We ran harmonic transition-state theory on rev-vdW-DF2 on the reaction CHNH2* → CHNH* + H* on Ru(10-15) (remark: this method missed its lab check on barriers) and found that its lg(k_fwd/s⁻¹) at 200 °C is 7.2, its lg(k_fwd/s⁻¹) at 300 °C is 8.2, its lg(k_fwd/s⁻¹) at 400 °C is 8.9 and its log10 k_b (s⁻¹ per site, unit coverages) at 300 °C is 0.6.